Formula & Space group & System & Functional & Remark & Result \\
\hline
YAl$_{3}$N$_{4}$ & Cm & cobalt at an interstitial site (Co$_{i}$), an ordered alloy & r2SCAN with HSE06 band edges & a lower state may be missing; less sure for a partly filled d or f shell; an unsure finite-size correction; a charge may not be stable; the host's gap may be too narrow & triple donor level (+3/+2) above E$_{v}$ 1.13 eV; triple donor level (+3/+2) below E$_{c}$ 2.58 eV \\
N dangling bond (backed by two Si) with S in place of the N near the interface of Si4O5N2 on Si(001) & - & 4.5 Å into the amorphous Si4O5N2 from interface 2 & r2SCAN & one site in one model; shallow levels aren't counted & Fermi-level-independent charge state within the band gap of Si 0.00 e \\
SrPtSi & P2$_{1}$3 & r2SCAN structure & LAK & - & ρ₀λ product (constant mean free path approximation) 40.7 ×10⁻¹⁶ Ω m² \\
gas-phase elimination of atomic chlorine from SiCl$_{3}$(NCO)⁺ yielding SiCl$_{2}$(NCO)⁺ & - & - & ωB97M-V//ωB97X-D3(BJ) & not checked against measurements & ΔE of dissociation at 0 K 1.20 eV \\
gaseous SiCl3(O2CH) & - & name: trichloro(formato)silane & binary-encounter-Bethe (BEB) theory on Hartree-Fock orbitals with an ωB97M-V threshold & not checked against measurements & 12 eV total electron ionisation (EI) cross-section 0.0625 Å²; 15 eV total electron ionisation (EI) cross-section 0.970 Å²; 20 eV total electron ionisation (EI) cross-section 4.06 Å²; 30 eV total electron ionisation (EI) cross-section 9.03 Å²; 50 eV total electron ionisation (EI) cross-section 13.6 Å²; 70 eV total electron ionisation (EI) cross-section 14.8 Å² \\
clean tantalum (110) surface & - & ordered monolayer of the thiol C4H10S (R-SH → RS* + ½ H2, R = butyl), 3.72 molecules per nm², 2 per cell & rev-vdW-DF2 & this kind of calculation missed its lab check & height of the monolayer's topmost atom above that of the uncoated surface, excluding hydrogen atoms 5.9 angstrom \\
zinc-blende InAs & F$\bar{4}$3m & lithium at an interstitial site (Li$_{i}$), charge +1 & r2SCAN & the host's gap nearly or wholly closes in this functional & Li–As bond-stretching stiffness for each of the 4 As atoms closest to Li 1.1 eV/Å²; Li–In bond-stretching stiffness for each of the 6 In atoms closest to Li 0.8 eV/Å² \\
zinc-blende InP & F$\bar{4}$3m & tungsten at an interstitial site (W$_{i}$) & DD-RSH-CAM & a lower state may be missing; this method missed its lab check on levels & zero-phonon line energy E$_{ZPL}$ for capture of a hole by the defect with charge +1 1.01 eV; E$_{rel}$ (h⁺ capture at q = +1) 0.48 eV; mean phonon energy ħω for hole capture at q = +1 20 meV; lower bound to the Huang-Rhys S factor for hole capture at a centre in charge state +1 24.7; classical hole capture barrier (q = +1) 0.14 eV; peak emission energy E$_{em}$ for hole capture at charge +1 (if radiative) 0.53 eV \\
a 5-atom Ir cluster on hydroxylated α-Al2O3(0001), with 15.3 bridging OH per nm² & - & lowest form found, unreacted with the surface & rev-vdW-DF2 & the same calculation in r2SCAN+rVV10 missed its lab check & binding energy per atom relative to isolated adatoms (positive = bound) 2.87 eV; reaction energy for cluster(N) → cluster(N−1) + isolated adatom, all adsorbed 3.36 eV; formation energy per atom with respect to bulk metal 3.26 eV; E$_{b}$ = (E$_{slab}$ + n E$_{atom}$ − E$_{cluster}$/slab)/n 4.45 eV; E_3 + E_2 − E$_{N}$ (adsorbed clusters, N the total number of atoms) 4.23 eV \\
the first intermediate in the aqueous cleavage of the Si-H bond of SiH(GeH3)2-H (a cluster model of SiGe) by OH⁻ & - & 3 further explicit waters, etchant at 1 mol/L, associative path; at this point: adduct & ωB97M-V/SMD//B3LYP-D4 & - & Wiberg bond order between the central Si and the leaving H 0.90; q$_{IAO}$(central Si) 0.65 e; IAO charge q(H) of the leaving atom -0.17 e; Si-O WBO (newly formed bond) 0.45 \\
a 4-atom Rh cluster on W(110) & - & lowest form found, unreacted with the surface & RPBE & the same calculation in r2SCAN+rVV10 missed its lab check & binding energy per atom relative to isolated adatoms (positive = bound) 0.08 eV; reaction energy for cluster(N) → cluster(N−1) + isolated adatom, all adsorbed 0.21 eV; formation energy per atom with respect to bulk metal -0.85 eV; E$_{b}$ = (E$_{slab}$ + n E$_{atom}$ − E$_{cluster}$/slab)/n 5.84 eV; E_2 + E_2 − E$_{N}$ (adsorbed clusters, N the total number of atoms) 0.37 eV \\
MFM capacitor at 0 V (ferroelectric: tetragonal P4mm BaTiO$_{3}$ (001), both electrodes: Pt (001)) & - & 21 cation planes thick, ending in TiO2, fcc Pt strained to fit the film, abrupt single-domain model, planes counted from the interface that the polarization points away from & r2SCAN+rVV10 & not checked against measurements & out-of-plane polar displacement of cations relative to anions in cation layer 7 0.12 angstrom; out-of-plane polar displacement of cations relative to anions in cation layer 8 0.10 angstrom; out-of-plane polar displacement of cations relative to anions in cation layer 9 0.12 angstrom; out-of-plane polar displacement of cations relative to anions in cation layer 10 0.10 angstrom; out-of-plane polar displacement of cations relative to anions in cation layer 11 0.12 angstrom; out-of-plane polar displacement of cations relative to anions in cation layer 12 0.10 angstrom \\
interstitial H at the interfaces of SiO$_{2}$ with both polar surfaces of 4H-SiC & - & 4.1 Å into the amorphous SiO2 from interface 2, the C face, (000-1), of 4H-SiC against SiO2, bonded to 1 O at charge +1, bonded to 1 Si at charge -1 & HSE06 & one site in one model; this method missed its lab check; includes rebonding & total mass-weighted displacement, +1/-1 7.5 amu^½ Å \\
gas-phase dissociative ionization e⁻ + ZnCl2(NMe3) → ZnCl2⁺ + NMe3 + 2 e⁻ & - & - & B2GP-PLYP-D3(BJ)//ωB97X-D3(BJ) & not checked against measurements & thermochemical onset at 0 K 12.83 eV \\
P2/CoAl(110) with mixed Al/Co termination & - & - & rev-vdW-DF2 & - & sum of net atomic Bader charges over the adsorbate -1.24 e; adsorption-induced work function change at a coverage of one adsorbate per 0.91 nm² 0.08 eV; largest harmonic frequency of the adsorbed species 315 cm^-1 \\
gaseous Ga(OAc) & - & name: (acetato)gallium & binary-encounter-Bethe (BEB) theory on Hartree-Fock orbitals with an ωB97M-V threshold & not checked against measurements & 10 eV total electron ionisation (EI) cross-section 0.122 Å²; 12 eV total electron ionisation (EI) cross-section 0.460 Å²; 15 eV total electron ionisation (EI) cross-section 1.17 Å²; 20 eV total electron ionisation (EI) cross-section 2.96 Å²; 30 eV total electron ionisation (EI) cross-section 5.93 Å²; 50 eV total electron ionisation (EI) cross-section 8.72 Å² \\
free-standing (111) slab of monoclinic (P21/c) Hf$_{0.5}$Zr$_{0.5}$O$_{2}$ with 8 cation layers & - & Hf and Zr in alternate planes, in-plane lattice relaxed, with areas as cut, bare & r2SCAN+rVV10 & not checked against measurements & lower principal in-plane strain from the bulk's lattice (positive if tensile) -1.46 %; higher principal in-plane strain from the bulk's lattice (positive if tensile) 0.11 %; energy gained by relaxing the in-plane lattice 6.9 meV per cation \\
neutral Be atom interacting with a neutral Ne atom in vacuum & - & lowest electronic state found, the interaction energy over the bare nuclei's repulsion & scalar-relativistic r2SCAN & not checked against measurements & screening function at an interatomic distance of 0.6 Å 0.0853; screening function at an interatomic distance of 0.7 Å 0.0562; screening function at an interatomic distance of 0.8 Å 0.0366; screening function at an interatomic distance of 0.9 Å 0.0239; screening function at an interatomic distance of 1 Å 0.0159; screening function at an interatomic distance of 1.1 Å 0.0109 \\
SiCH3* -> CH3* + Si* on NiSi2(111) with Si termination & - & - & r2SCAN+rVV10//rev-vdW-DF2 & not checked against measurements & Δ$_{r}$E for separately adsorbed species -0.48 eV \\
tricarbonyl(1,3-cyclohexadiene)ruthenium adsorbed on TiN(111), with a full layer of O in the places of the next N, and H on one O in three & - & coverage 1.08 per nm², intact & r2SCAN+rVV10 & not checked against measurements; an idealized termination & E$_{slab}$+ads − E$_{slab}$ − E$_{ads}$,free -0.90 eV \\
a-InGaZnO$_{4}$ & - & O atom (neighbours Zn at 1.89 Å (which has 4 O), Zn at 1.91 Å (4 O), In at 2.11 Å (6 O)), defect-free, quenched sample 4, 1 eV broadening, energy scale calibrated to ZnO's measured peak & r2SCAN with a full core hole & such values missed their lab check; a learned potential made the glass & O K-edge absorption onset at a cross section of 0.25 Mb 531.54 eV; O K-edge XAS centroid (528–548 eV) 538.20 eV; energy position of peak 1 of 3 in the O K-edge X-ray absorption near-edge structure 535.9 eV; O K-edge absorption peak energy (2nd of 3 peaks) 539.1 eV; O K-edge XANES peak position (peak 3 of 3) 544.2 eV \\
(11 11 $\bar{1}$)_1/($\bar{1}$$\bar{1}$1)_2 asymmetrical tilt boundary (Σ = 9, [1$\bar{1}$0] axis) in f.c.c. copper & - & - & r2SCAN & this method missed its lab check & GBE 0.877 J m⁻²; interface excess volume per area 0.27 angstrom \\
amorphous Si$_{3}$N$_{4}$ with surface densities of 4.3 NH$_{2}$ and 4.3 NH per nm² & - & tetrakis(dimethylamido)hafnium adsorbed on a full inhibitor layer of acetylacetone (enol) (bound by Hacac + NH2* → C5H7O2* + NH3; 3.4 per nm²), 1.16 nm² cell, gas at 10 Pa & transition-state theory on HSE06-D3(BJ)//r2SCAN+rVV10 & not checked against measurements; one patch of a glass that a learned potential made; the slab has a lower form; with estimated vibrations & common logarithm of the fraction of sites occupied by the intact molecule at equilibrium at 250 °C, disregarding reactions -11.1 \\
polar orthorhombic (Pca21) Hf0.5Zr0.5O2 with Sr on 3.12% of the cation sites and compensating vacancies on 1.56% of the O sites & - & (111) film at -3% biaxial strain, one quasi-random Zr16Hf15SrO63 cell, single domain, axis 1 the long one and 3 along the polarization as counted from fluorite & r2SCAN & not checked against measurements & elastic constant C$_{44}$ 89 GPa; elastic constant C$_{55}$ 89 GPa; elastic constant C$_{66}$ 123 GPa \\
wurtzite GaN with Mg on 25% of the cation sites and Hf on 25% of the cation sites & - & stress-free, one quasi-random Ga24Mg12Hf12N48 cell & r2SCAN+rVV10 & not checked against measurements & a lattice parameter 3.338 angstrom; unit-cell parameter c 5.186 angstrom \\
elementary step NH$_{3}$* + F* → NH$_{2}$* + HF* on Rh(111) & - & - & harmonic transition-state theory on r2SCAN+rVV10//rev-vdW-DF2 & the same calculation in rev-vdW-DF2 missed its lab check on barriers; a lower minimum lies just before the saddle; the slab's lower magnetic state isn't used & base-10 logarithm of the per-site forward rate constant in s⁻¹ at 200 °C and unit coverages 4.9; base-10 logarithm of the per-site forward rate constant in s⁻¹ at 300 °C and unit coverages 6.2; base-10 logarithm of the per-site forward rate constant in s⁻¹ at 400 °C and unit coverages 7.1 \\
monoclinic ZrO$_{2}$ & - & molybdenum-on-zirconium substitution (MoZr), net spin 2 μB at charge 0 and 3 μB at charge -1 & HSE06 & - & offset ΔQ of the potential energy curve minima for charge states 0 and -1 3.01 amu^½ Å; ΔR$_{max}$ between charge states 0 and -1 0.33 angstrom \\
α-quartz SiO2 & P3221 & Fe migration by the interstitial mechanism, path: the lowest for long-range travel along one line, charge +2 & HSE06 & the supercell may bias an open shell's anisotropy; not checked against measurements & rate of change of the diffusion barrier with equibiaxial tensile strain in the (001) plane 3 meV/%; minimum strain derivative of the migration barrier over orientations, uniaxial stress along [100] (tensile strain positive) -18 meV/%; (∂E$_{m}$/∂ε)_max over orientations, uniaxial stress along [100], tension positive 14 meV/% \\
interstitial O$_{2}$ molecule in amorphous In-Ga-Zn oxide (In:Ga:Zn = 2:3:1) & - & at a site beside a void where it rests at charge 0 as a triplet O2 molecule, with O bonded to no metal, and O bonded to no metal, Fermi level at the conduction band minimum, against O2 gas & HSE06 & a learned potential made the glass; not checked against measurements, and a related check on crystals missed; without dispersion; one site in one model & E$_{f}$ (q = 0) 1.19 eV; E$_{f}$ (q = -2) -0.12 eV \\
dissociation of aqueous [Ni(NH$_{3}$)$_{2}$(H$_{2}$O)$_{4}$]²⁺ into [Ni(NH$_{3}$)$_{2}$(OH)(H$_{2}$O)$_{3}$]⁺ and H⁺ & - & - & r2SCAN-D4/SMD//B3LYP-D4 with no outer waters and a literature proton hydration energy & the same calculation in ωB97M-V/SMD missed its lab check; the method's mean absolute error on like measurements is 4.0 log units & dissociation constant (pKa, 25 °C) 12.3 \\
HfRhSi & Pnma & r2SCAN structure, axes b < a < c & r2SCAN & - & ballistic conductance per unit area across the (001) plane 0.471 ×10¹⁵ S/m²; ballistic conductance per unit area across the (100) plane 0.392 ×10¹⁵ S/m²; ballistic conductance per unit area across the (010) plane 0.471 ×10¹⁵ S/m²; ballistic conductance per unit area across the (110) plane 0.448 ×10¹⁵ S/m²; ballistic conductance per unit area across the (101) plane 0.448 ×10¹⁵ S/m²; ballistic conductance per unit area across the (011) plane 0.487 ×10¹⁵ S/m² \\
amorphous Al$_{2}$O$_{3}$ on an amorphous InGaZnO$_{4}$ substrate & - & O atom (bonded to 1 C at 1.40 Å, 1 Ga at 2.02 Å and 1 Al at 2.03 Å; bonded to the added C; 0.2 Å into the amorphous InGaZnO4 from the interface) at C on O's site with added H (charge +4; spin moment 1 μB; 0.4 Å into the amorphous InGaZnO4 from the interface) in a stack & HSE06 & one small model of the interface; includes a wider rearrangement of the stack; atoms move off their sites; a lower structure may be missing & ground-state IAO charge of O -0.56 e \\